Calculated properties

bimolecular gas-phase exchange Si(CH3)2(OCH3)2 + Al(CH3)3 → Si(CH3)3(OCH3) + Al(CH3O)(CH3)2 by CCSD(T)//ωB97X-D3(BJ) (remark: not checked against measurements) -> reaction enthalpy at 298 K -26.5 kJ/mol
amorphous In-Ga-Zn oxide (In:Ga:Zn = 1:3:6), O atom (bonded to 1 In and 3 Zn; 2.84 Å from the defect) at an O vacancy (charge +2; the missing O was bonded to 1 In and 3 Zn; nearest metals Zn at 2.0 Å, Zn at 2.0 Å, In at 2.4 Å, Zn at 2.5 Å and Zn at 2.9 Å) by LAK on r2SCAN geometries (remark: such values missed their lab check; a learned potential made the glass) -> quadrupole coupling C_Q of ¹⁷O -3.13 MHz
amorphous In-Zn oxide (In:Zn = 1:2), O atom (bonded to 4 Zn; 3.31 Å from the defect) at an O vacancy (charge 0; the missing O was bonded to 5 Zn; nearest metals Zn at 1.7 Å, Zn at 1.8 Å, Zn at 2.0 Å, Zn at 2.1 Å and Zn at 2.5 Å) by HSE06 on r2SCAN geometries (remark: such values missed their lab check; a learned potential made the glass; it may ionize in a larger cell) -> quadrupole coupling C_Q of ¹⁷O 2.52 MHz
wurtzite aluminium nitride (P6_3mc, #186), Sc-H pair (Sc(Al)–H(i)), ground-state configuration in each charge state by DD-r2SCAN (remark: not checked against measurements) -> relaxation volume (charge -1, Fermi level at the valence band top) 10.8 Å³, relaxation volume (charge -1, Fermi level at the conduction band bottom) 3.7 Å³, slope of the formation energy with tensile biaxial strain in the (001) plane (charge -1, Fermi level at the valence band top) -319 meV/%, slope of the formation energy with tensile strain under uniaxial stress along [100] (charge -1, Fermi level at the valence band top, minimum over orientations) -123 meV/%, slope of the formation energy with tensile strain under uniaxial stress along [100] (charge -1, Fermi level at the valence band top, maximum over orientations) -95 meV/%
bare (001) surface of C54-TiSi2, F atom (bonded to Si and Ti of the surface) of reacted SF4 (split into S (on Si and Ti), 3 × F (on Ti) and F (on Si and Ti)), coverage 0.64 × 10¹⁴ cm⁻² by r2SCAN+rVV10 (remark: the thin slab distorts; the surface is metastable, as it has a lower form; other products may be lower) -> bond length F-Si (to the surface) 1.75 Å, bond length F-Ti (to the surface) 2.29 Å, height above the adsorbate-free surface's top heavy atom 1.4 Å
Al2O3 (bulk) (R-3c), etch reaction 1/2 Al2O3(s) + 3 HCl(g) + 2 CH3CN(g) → AlCl3(CH3CN)2(g) + 1.5 H2O(g) by ωB97M-V//r2SCAN+rVV10 (remark: only r2SCAN+rVV10 has a lab check's verdict) -> overall reaction energy per atom removed -0.02 eV
an interstitial O2 molecule in amorphous Ga-Zn oxide (Ga:Zn = 1:2), mean over sites beside voids by r2SCAN (remark: a learned potential made the glass; not checked against measurements, and a related check on crystals missed) -> effective correlation energy U 0.03 eV
platinum dialuminide (Fm-3m, #225), Ar bound to the Pt vacancy by r2SCAN+rVV10 on rescaled r2SCAN geometries (remark: not checked against measurements; the lowest interstitial has a host atom off its site, which may take a high barrier to reach; in the undisturbed crystal it would dissolve less, bind to vacancies much more strongly and perhaps move faster) -> log10 of the vacancies per host atom needed to trap half of the Ar (100 °C) -27.6, log10 of the vacancies per host atom needed to trap half of the Ar (400 °C) -15.2, log10 of the vacancies per host atom needed to trap half of the Ar (800 °C) -9.5
the aqueous cleavage of the Si-O bond of SiF3-OSi(OH)2F (a cluster model of SiO2) by water (helped by H3PO4), 3 further explicit waters, etchant at 1 mol/L, associative path by r2SCAN-D4/SMD//B3LYP-D4 (remark: this method missed its lab check; rough, as its top isn't a saddle) -> Gibbs energy barrier at 25 °C (largest rise from the reactants or any minimum reached first, even off the path) 36.4 kJ/mol, log10 of the Eyring rate per bond in s⁻¹ (25 °C, 1 mol/L of etchant) 6.4
Mg monomer at a B step, the kind with triangular microfacets, on Mg(0001) by transition-state theory on r2SCAN+rVV10 (remark: this method missed its lab check on barriers; only a scale, as the barrier is under 3 kT) -> rate per path of hopping along the step's foot (400 °C) 2e+11 s⁻¹
amorphous In-Ga-Zn oxide (In:Ga:Zn = 1:4:1), Ga atom (bonded to 5 O; 2.42 Å from the defect) at interstitial H (charge +1; as a hydroxyl; nearest metals Ga at 2.4 Å, Zn at 2.5 Å, In at 2.6 Å, In at 2.8 Å and Zn at 3.4 Å) by r2SCAN (remark: such values missed their lab check; a learned potential made the glass) -> quadrupole coupling C_Q of ⁷¹Ga 17.8 MHz, field-gradient asymmetry η 0.62
hydroxylated bixbyite In2O3(111), with 3.4 bridging OH per nm², reaction O-H* + ZrCp(NMe2)3 → O-Zr(C5H5)(NMe2)2* + HNMe2 (first ligand exchange), 1.78 nm² cell by RPBE//r2SCAN+rVV10 (remark: r2SCAN+rVV10 missed its lab check on barriers; a barrierless path may exist; the path ends above the lowest product, and the step's own rise may be far lower) -> overall barrier (largest rise from any state to a later one, desorption included) 1.33 eV